{"compound": "C₁₂H₁₀O₂S₂", "space_group": "P2₁/c, #14", "method": "r²SCAN+rVV10", "mean Bader effective charge Q_B of C [e]": 0.07, "mean Bader effective charge Q_B of H [e]": 0.09, "mean Bader effective charge Q_B of O [e]": -1.20, "mean Bader effective charge Q_B of S [e]": 0.33}
{"compound": "Ca4Cu3Ga", "space_group": "Pmm2", "method": "r2SCAN meta-GGA", "incompressibility [GPa]": 39}
{"compound": "Ta-W-Ir compound TaWIr₂", "space_group": "Pmma, #51", "method": "r2SCAN meta-GGA", "volume-normalized absorption cross section of a small nanosphere in water (400–700 nm) [μm²/μm³]": 8.5, "volume-normalized absorption cross section of a small nanosphere in water (700–1350 nm) [μm²/μm³]": 5.8}
{"compound": "Na-Zn-Sn compound Na₂ZnSn₃", "space_group": "Cm, #8", "method": "r2SCAN meta-GGA", "mean Bader effective charge Q_B of Na [e]": 0.83, "mean Bader effective charge Q_B of Zn [e]": -0.12, "mean Bader effective charge Q_B of Sn [e]": -0.51}
{"compound": "cubic nitrogen tetroxide", "space_group": "Im3̄, #204", "method": "r²SCAN+rVV10", "ΔH_f [eV/atom]": -0.2}
{"compound": "C₃H₄LiN₇O", "space_group": "P1̄, #2", "method": "r²SCAN+rVV10", "ΔH_f [eV/atom]": -0.2}
{"compound": "Sc-Mg-Pt compound ScMg₃Pt₄", "space_group": "Pmma, #51", "method": "r2SCAN meta-GGA", "PDOS(E_F) of scandium 3d orbitals per eV per atom of Sc": 0.48, "PDOS(E_F) of platinum 5d orbitals per eV per atom of Pt": 0.17}
{"compound": "Sr3Au4In7", "space_group": "C2/m", "method": "r2SCAN meta-GGA", "shear modulus μ [GPa]": 24.1, "elastic modulus (E) [GPa]": 63.6, "negative ratio of transverse to axial strain": 0.32, "theoretical density [g cm⁻³]": 8.81, "bulk modulus −V(∂P/∂V) [GPa]": 59.6, "A_U": 0.61}
{"compound": "Sc-Rh-Au compound Sc₂RhAu", "space_group": "P4/mmm, #123", "method": "r2SCAN meta-GGA", "N(E_F) [per eV per atom]": 0.57}
{"compound": "C₁₇H₁₆BrNO₃S", "space_group": "P1̄, #2", "method": "r²SCAN+rVV10", "energy spacing of the two uppermost valence bands [eV]": 0.20}
{"compound": "IrSe2", "space_group": "P-1", "method": "r²SCAN + spin-orbit coupling", "spin splitting of the valence band [meV]": 0.00, "spin-splitting coefficient α_VB [eV Å]": 0.00, "conduction-electron spin splitting [meV]": 0.00, "coefficient α of the linear-in-k spin splitting in the conduction band [eV Å]": 0.00}
{"compound": "HfRuPtZn", "space_group": "F-43m", "method": "r2SCAN meta-GGA", "D(E_F) with spin-orbit interaction [per eV per atom]": 0.08, "atomisation energy per atom including spin-orbit effects [eV/atom]": 5.44}
{"compound": "Rb₅Fr₂O₂Br₃", "space_group": "I4/mmm, #139", "method": "r²SCAN+rVV10", "ab-plane effective electron mass [m0]": 0.35, "electron effective mass along [001] [m0]": 0.38}
{"compound": "Hf3Zr2Sn2", "space_group": "C2/m", "method": "r2SCAN meta-GGA", "intensity reflection coefficient at 450 nm [%]": 47, "intensity reflection coefficient at 550 nm [%]": 50, "intensity reflection coefficient at 633 nm [%]": 54, "intensity reflection coefficient at 650 nm [%]": 55}
{"compound": "ScCoBC", "space_group": "P4/nmm", "method": "r²SCAN + spin-orbit coupling", "Co orbital magnetic moment (spin quantization axis along c) [μ_B]": 0.056, "orbital magnetic moment of cobalt with spins along the a axis [μ_B]": 0.046}
{"compound": "Y-Ru-In compound Y₂Ru₂In", "space_group": "P4/mbm, #127", "system": "99Ru Mössbauer parameters", "method": "r2SCAN meta-GGA", "δ(Ru) relative to metallic Ru [mm/s]": -0.10, "ruthenium nuclear quadrupole coupling e²Qq [mm/s]": -0.53, "V_zz(Ru) [×10²¹ V/m²]": -6.78, "asymmetry parameter η of the Ru EFG tensor": 0.71}
{"compound": "V-Cu-Zn-Al compound VCu₄ZnAl₂", "space_group": "P4/mmm, #123", "method": "r2SCAN meta-GGA", "PDOS(E_F) of vanadium 3d orbitals per eV per atom of V": 0.96, "PDOS(E_F) of copper 3d orbitals per eV per atom of Cu": 0.073, "PDOS(E_F) of zinc 3d orbitals per eV per atom of Zn": 0.006, "PDOS(E_F) of aluminum 3p orbitals per eV per atom of Al": 0.23}
{"compound": "RbTbO₂ (rubidium terbium oxide)", "space_group": "R3̄m, #166", "method": "r2SCAN meta-GGA", "number of 4p electrons per rubidium atom in filled states": 5.9, "occupied Rb 4p band center relative to the valence band maximum [eV]": -9.97, "number of 5d electrons per terbium atom in filled states": 1.3, "occupied Tb 5d band center relative to the valence band maximum [eV]": -1.57, "number of 2p electrons per oxygen atom in filled states": 5.1, "occupied O 2p band center relative to the valence band maximum [eV]": -1.02}
{"compound": "NaAlSe₂ (sodium aluminum selenide)", "space_group": "I4/mcm, #140", "method": "r2SCAN meta-GGA", "energy above the ground-state hull [meV/atom]": 24, "crystal binding energy relative to isolated atoms [eV/atom]": 3.64, "theoretical density [g cm⁻³]": 3.73}
{"compound": "Er-Pd-In compound Er₂Pd₂In", "space_group": "P4/mbm, #127", "method": "r2SCAN meta-GGA", "remark": "metallic, and in good metals electrons carry most of the heat", "B/G": 2.52, "longitudinal sound velocity [km s⁻¹]": 3.79, "transverse sound velocity [km s⁻¹]": 1.93, "mean acoustic wave velocity [km s⁻¹]": 2.17, "Debye temperature T_D [K]": 233, "minimum lattice thermal conductivity [W/(m·K)]": 0.56}
{"compound": "C₁₀H₈CoN₂S₂", "space_group": "C2/c, #15", "method": "r²SCAN+rVV10", "hole DOS mass m_dh [m0]": 7.5, "300 K effective density of valence-band states N_V [cm^-3]": 5.2e+20, "splitting between the top valence band and the next same-spin band [eV]": 0.00}
{"compound": "BaCu₂Si₂ (barium copper silicide)", "space_group": "Cmcm, #63", "method": "r2SCAN meta-GGA", "PDOS(E_F) of barium 5d orbitals per eV per atom of Ba": 0.42, "PDOS(E_F) of copper 3d orbitals per eV per atom of Cu": 0.13, "PDOS(E_F) of silicon 3p orbitals per eV per atom of Si": 0.51}
{"compound": "SrBi₂Mo₄O₁₆ (strontium bismuth molybdenum oxide)", "space_group": "C2/c, #15", "method": "r2SCAN meta-GGA", "energy above the ground-state hull [meV/atom]": 5, "crystal binding energy relative to isolated atoms [eV/atom]": 5.36, "theoretical density [g cm⁻³]": 5.92, "ΔE_f with SOC [eV/atom]": -2.080}
{"compound": "Y2NbPd9", "space_group": "P4/mmm", "method": "r2SCAN meta-GGA", "PDOS(E_F) of yttrium 4d orbitals per eV per atom of Y": 0.12, "PDOS(E_F) of niobium 4d orbitals per eV per atom of Nb": 0.43, "PDOS(E_F) of palladium 4d orbitals per eV per atom of Pd": 0.035}